First-principles data

Crystal  Symmetry  Case  Functional  Remark  Result
Ru(CO)4 adsorbed on the Ru(0001) surface precovered with 7.9 × 10^14 NH/cm²  -  supercell area of 1.02 nm²  r²SCAN+rVV10//rev-vdW-DF2  the same calculation in rev-vdW-DF2 missed its lab check on clean surfaces; a ligand is bound by another atom than usual; the layer rearranges into a higher form than its reference, and a lower one may exist  chemisorption or physisorption energy (negative if bound) -4.32 eV
gaseous BH(OtBu)  -  name: (tert-butoxo)hydridoboron  binary-encounter-Bethe (BEB) theory on G0W0 levels//ωB97X-D3(BJ)  not checked against measurements  electron energy at the ionization cross section maximum 76 eV
unsupported 12-cation-layer (011) slab cleaved from ferroelectric o-Hf0.5Zr0.5O2 (Pca21)  -  Ps along c, interleaved Hf and Zr atomic layers, each surface carrying 3 H2O and the positive one donating 1 H⁺ to the negative one, counts per 37 Å² cell  PBEsol on r²SCAN+rVV10 geometries  not checked against measurements  E_rel w.r.t. monoclinic P21/c bulk and H2O(g) at 0 K 6.5 meV per cation
zinc-blende ZnS  F-43m  interstitial Mo  DFT-HSE06  a lower state may be missing; this method missed its lab check on levels  ZPL (h⁺ capture at q = +1) 1.69 eV; reorganization energy for hole capture by the q = +1 defect 0.33 eV; average phonon energy for hole capture in charge state +1 32 meV; Huang–Rhys factor (lower bound) for hole capture in the +1 charge state 10.4; classical activation energy for non-radiative capture of a hole by the defect with charge +1 1.40 eV; luminescence peak if a centre of charge +1 captures a hole radiatively 1.36 eV
H diffusion along the coincidence interface of Cu(111) with two sheets of graphene  -  lattice-matched at 12:13 surface cells with a 16.1° twist, mismatch strain of -1.5% and -1.5% taken up by graphene  rev-vdW-DF2  the same calculation in r2SCAN missed its lab check; an idealized interface  Ea along [-101], with any defect formation energy included 0.17 eV; Ea along [1-21], with any defect formation energy included 0.17 eV; activation energy difference relative to bulk diffusion, along the easiest direction -0.16 eV; lowest grain-boundary diffusion activation energy relative to bulk, including the segregation energy -0.77 eV
4H-SiC  P63mc  Ga on Si's site next to P on C's site, 4H polytype, charge 0, on the C site with 4 Si at 1.89 Å and the Si site with 4 C at 1.89 to 1.90 Å, atom: Ga with 3 C at 1.96 to 1.97 Å and 1 P at 2.20 Å, part of the defect  DFT-r2SCAN  -  net Bader charge on Ga in the ground state 1.15 e
hydroxylated m-HfO2(-111) with 2.3 terminal OH, 2.3 bridging OH and 2.3 H2O per nm²  -  intact adsorbed pyridine, coverage 0.76 × 10¹⁴ cm⁻²  r²SCAN on r²SCAN+rVV10 geometries  -  change in vacuum level on adsorption (after minus before) -0.85 eV
a-SiOₓ (x = 1.5, Si44O66 model)  -  reaction Si-O + HCl → Si-Cl + H-O of one molecule with one Si-O bond, single typical site: bond length 1.63 Å, Si under attack with 4 O neighbors, departing O with 2 Si neighbors and a bond angle of 156°  PBE0-D3(BJ) on r²SCAN+rVV10 geometries  the same calculation in r2SCAN+rVV10 missed its lab check on reaction energies; the glass is a bond-switching model  ΔEr with respect to the isolated gas molecule and the empty glass host (exothermic if < 0) 0.86 eV
monoclinic zirconia  P21/c  complex of interstitial H and Zr-site Si, charge 0, spin 1/2, about C1 symmetry, nucleus: O with 1 Si at 1.66 Å and 2 Zr at 2.15 to 2.20 Å, 1.66 Å from the atom with the most spin  r²SCAN on HSE06 geometries  this charge is never the stable one; in a test radical the isotropic part was over 25% off the all-electron value  a_iso(¹⁷O) -58.0 MHz; A_dip(¹⁷O) (A∥ = A_iso + 2A_dip) -13.1 MHz
H3O⁺-mediated hydrolysis of the Si–C bond of the SiC or SiCO model cluster Si(OH)3-CH2Si(OH)3 in water  -  reactants plus 3 explicit H2O, etchant conc. 1 M, dissociative mechanism  r²SCAN-D4/SMD//B3LYP-D4  this method missed its lab check; the change with temperature is unreliable; probably too high, as the hydronium must stay beside the bond  log10 k (Eyring, per bond, k in s⁻¹, 80 °C, 1 M etchant) -10.1; log10 k (Eyring, per bond, k in s⁻¹, 160 °C, 1 M etchant) -7.8
amorphous indium zinc oxide with an atomic In:Zn ratio of 5:1  -  Zn atom (bonded to 4 O; 2.46 Å from the defect) at interstitial H (charge -1; as H on metal; nearest metals Zn at 1.7 Å, In at 2.0 Å, Zn at 2.5 Å, Zn at 3.2 Å and In at 3.3 Å)  HSE06 on r²SCAN geometries  such values missed their lab check; a learned potential made the glass; usually not the lowest form at this charge  zinc-67 quadrupolar coupling C_Q -18.7 MHz
H interstitial near the amorphous Al2O3/amorphous InGa3Zn2O8 interface  -  depth of 5.5 Å in amorphous InGa3Zn2O8 from interface 2, 1 O neighbor(s) in charge state +1, 2 Ga neighbor(s) in charge state -1, EF = E_VBM of a-InGa3Zn2O8, referenced to molecular H2  DFT-r2SCAN  one site in one model; its depth differs with its charge; not checked against measurements  E_form(q = +1) -2.44 eV; E_form(q = -1) 2.91 eV
Cl_Se/V_Se complex (vacancy on the opposite side of the layer) in free-standing monolayer 2H-MoSe2  -  -  rev-vdW-DF2  -  q at EF = E_VBM + Eg/2 0.00 e
gas-phase silylation Ni(CH2CHCH2)Cp + Si2Cl6 → Ni(SiCl3)Cp + SiCl3CH2CHCH2  -  -  r²SCAN-D4//ωB97X-D3(BJ)  not checked against measurements; a far lower saddle may exist  298 K activation enthalpy for the triplet channel measured from the separated-reactant asymptote 132.9 kJ/mol
amorphous Ga-Zn oxide (Ga:Zn = 1:5)  -  O atom (neighbours Zn at 1.95 Å (which has 4 O), Zn at 1.97 Å (4 O), Zn at 2.00 Å (4 O), Zn at 2.14 Å (4 O)), defect-free, quenched sample 5, 1 eV broadening, energy scale calibrated to ZnO's measured peak  r²SCAN with a full core hole  not checked against measurements; a learned potential made the glass  absolute height of the 1st of 4 peaks in the oxygen K-edge absorption spectrum 1.01 Mb; X-ray absorption cross-section σ at the 2nd of 4 O K-edge peaks 0.87 Mb; peak absorption cross section σ_peak at the oxygen K edge (3rd peak out of 4) 0.59 Mb; maximum cross-section of the 4th of 4 peaks in the O K-edge absorption spectrum 0.57 Mb
diffusion of the substitutional S–Ru-vacancy pair along the Σ3 (111)[1-10] STGB of CsCl-type RuAl  -  -  DFT-r2SCAN  not checked against measurements  migration energy along [1-10] 2.44 eV; migration energy along [11-2] 2.44 eV
gaseous CF3CH2OH  -  name: 2,2,2-trifluoroethanol  binary-encounter-Bethe (BEB) theory on G0W0 levels//ωB97X-D3(BJ)  not checked against measurements  total electron impact ionisation cross-section at 12 eV 0.00145 Å²; total electron impact ionisation cross-section at 15 eV 0.232 Å²; total electron impact ionisation cross-section at 20 eV 1.41 Å²; total electron impact ionisation cross-section at 30 eV 4.25 Å²; total electron impact ionisation cross-section at 50 eV 7.42 Å²; total electron impact ionisation cross-section at 70 eV 8.71 Å²
SiH2I2* → SiHI2* + H* on the Si-terminated tetragonal MoSi2(112) surface with 4.0 N(CH3)2/nm² preadsorbed  -  supercell area of 1.24 nm²  rev-vdW-DF2  -  Si–H distance in the transition state, breaking bond 1.64 angstrom; magnitude of the imaginary frequency at the transition state in the rigid-slab approximation 4 1/cm; transition-state net Bader charge of the adsorbate -0.47 e; E_ZPE(TS) − E_ZPE(IS) -0.07 eV
2H-WS2  P63/mmc  vacancy of W next to interstitial H, 2H polytype, at the measured lattice, charge -2, Cs symmetry, local vibrational mode: the 2nd highest of 3, a bend or wag of H across its bond to S  RPBE  -  harmonic frequency 684 1/cm
amorphous In-Ga-Zn oxide (In:Ga:Zn = 10:1:1)  -  O atom (neighbours In at 2.11 Å (which has 5 O), In at 2.15 Å (6 O), In at 2.23 Å (4 O), In at 2.38 Å (6 O); 1.89 Å from the defect) at an O vacancy (charge 0; the missing O was bonded to 3 In; nearest metals In at 2.1 Å, In at 2.2 Å, In at 2.8 Å, In at 3.6 Å and In at 3.6 Å)  DFT-r2SCAN  not checked against measurements; a learned potential made the glass; it may ionize in a larger cell; includes a lasting rearrangement of the glass; with the core hole its sign may differ  ΔEB(O 1s, initial state) with respect to the pristine-film O average 0.30 eV; change in the atom's initial-state O 1s binding energy on introducing the defect 0.79 eV
Zn2SnO4 (P4122) containing 7.7×10²⁰ cm⁻³ substitutional Si on Zn sites (3.12% site fraction)  -  periodically repeated neutral dopants, site with 4 O neighbors and point symmetry 2, r2SCAN lattice constants of the pristine host, no SOC  DFT-r2SCAN  not checked against measurements; another form is close in energy, and other methods may prefer it  Fermi velocity relative to that of the undoped band, corrected for supercell zone folding 0.99; unfolded spectral weight at the Fermi level 95 %; projection of the band onto Si atoms at the Fermi surface 0.6 %; contribution of the replaced host atom to the band at the Fermi surface before doping 1.0 %
an extra Nb atom in amorphous TiSi  -  relaxed from the largest voids, mean over sites  DFT-r2SCAN  a learned potential made the glass  QB(Nb), relaxed site 0.55 e; V_Bader(Nb) at the energy minimum 16.1 Å^3; magnetic moment of Nb at rest (not at a saddle point) 0 μB; nearest-neighbor distance of Nb in the relaxed structure 2.53 angstrom
amorphous In-Ga oxide (In:Ga = 2:1)  -  H atom (neighbours In at 1.89 Å (which has 5 O), In at 2.29 Å (5 O); nearest O at 2.45 and 2.60 Å) at interstitial H (charge -1; as H on metal; nearest metals In at 1.9 Å, In at 2.3 Å, Ga at 3.0 Å, Ga at 3.1 Å and In at 3.2 Å)  LAK on r²SCAN geometries  such values missed their lab check, which had only other elements; a learned potential made the glass; usually not the lowest form at this charge  electric quadrupole coupling constant C_Q of the ²H nucleus 0.047 MHz; quadrupolar asymmetry 0.12
initial complex of CuI with SiH2Cl2 on the gas-phase ligand-exchange pathway to CuH + SiHCl2I  -  2S+1 = 1  PBE0-D3(BJ)//ωB97X-D3(BJ)  not checked against measurements  ΔH_298 with respect to the isolated reactants -78.0 kJ/mol
untwisted (0°) bilayer GaS under in-plane interlayer translation from AbbA BccB to AbbA CaaC  -  4 GPa pressure applied perpendicular to the layers, first letter is the lowest site, anion sites in capitals  rev-vdW-DF2  the same calculation in r2SCAN+rVV10 missed its lab check  width of a shear stacking boundary according to the Frenkel-Kontorova model 2.39 nm
second transition state in the aqueous cleavage of the Hf-N bond of HfF3-NHHf(OH)3 (a cluster model of the oxidised surface of a nitride of Hf) by HF with H3O⁺  -  3 further explicit waters, etchant at 1 mol/L, its parts already together, a path on which the metal first binds the new group; at this point: Hf-N breaks  ωB97M-V/SMD//B3LYP-D4  -  Hf-N Wiberg bond order (bond to the leaving group) 0.11; IAO charge on the central Hf atom 1.89 e; leaving-nitrogen IAO charge -0.97 e
amorphous SiO2 surface with an OH density of 4.1 nm⁻²  -  reaction O-H* + O-WCl5* → (O)2WCl4* + HCl (later ligand exchange; following O-H* + WCl6 → O-WCl5* + HCl; the grafted W is bonded to one O of the surface), 1.45 nm² supercell  transition-state theory on HSE06-D3(BJ)//r²SCAN+rVV10  r2SCAN+rVV10 missed its lab check on barriers; may be largely strain; one patch of a glass that a learned potential made  lg(k/s⁻¹) at 100 °C -13.4; lg(k/s⁻¹) at 200 °C -8.0; lg(k/s⁻¹) at 300 °C -4.6; lg(k/s⁻¹) at 400 °C -2.1
SnSSe on HfSe2 with the S plane at the interface (S-Sn-Se upward), AbC BcA stacking  -  sites labeled bottom to top, uppercase for anions and lowercase for cations, strained to the same lattice parameter  DFT (LDA)  not checked against measurements; rough, as the gap is nearly or fully closed  VBM relative to the vacuum level above -5.454 eV; CB edge position vs. top vacuum level -5.371 eV
Si(100)-(2×1), with one OH and one H on each dimer, and every OH on the same side of the row  -  surface Si atom (bonded to H and 2 Si, and to C of the adsorbate; 1.4 Å below the adsorbate-free surface's top heavy atom) beside reacted HCHO (inserted into a surface Si-Si bond), coverage 0.85 per nm²  PBEsol ΔSCF on r²SCAN+rVV10 geometries  the surface is metastable, as it has a lower form; other products may be lower  Si 2p3/2 BE (vs. E_vac of the adsorbate-free surface, one-point calibration to experiment) 104.08 eV; silicon 2p3/2 core-electron binding energy shift (ΔCEBE) from the same level in the substrate 0.37 eV
second intermediate species formed when an aqueous OH⁻ ion breaks the silicon–nitrogen bond of the SiCN model compound SiF3-N(CH3)SiH3  -  3 further explicit waters, etchant at 1 mol/L, associative path; at this point: adduct  B3LYP-D4/C-PCM  -  Si–N distance to the leaving group 2.015 angstrom; interatomic distance between Si and O in the new bond 1.609 angstrom; angle θ between the newly formed bond and the bond to the leaving group (LG) 94 °
amorphous gallium zinc oxide with an atomic Ga:Zn ratio of 1:2  -  Zn atom (neighbours O at 1.85, 1.90 and 1.95 Å; nearest metal Zn at 2.87 Å; 2.6 Å from the defect) at an O vacancy (charge +2; the missing O was bonded to 2 Ga and 2 Zn; nearest metals Zn at 2.1 Å, Ga at 2.2 Å, Ga at 2.5 Å, Zn at 2.6 Å and Zn at 3.1 Å)  DFT-r2SCAN  not checked against measurements; a learned potential made the glass; includes a lasting rearrangement of the glass; without the cell's charged background, about 0.2 eV higher per unit of positive charge; with the core hole its sign may differ  ΔEB(Zn 1s, initial state) with respect to the pristine-film Zn average 0.81 eV; change in the atom's initial-state Zn 1s binding energy on introducing the defect 0.75 eV
substitutional hafnium on an nickel site in a-Ni55W45  -  average over sites  RPBE on r²SCAN geometries  not checked against measurements; a learned potential made the glass; some hops differ from the host atom's; only 2 sites gave a value; sites were chosen for an easy hop of the host's atom  dopant–vacancy pair binding energy, adjacent Ni vacancy, positive if attractive 0.32 eV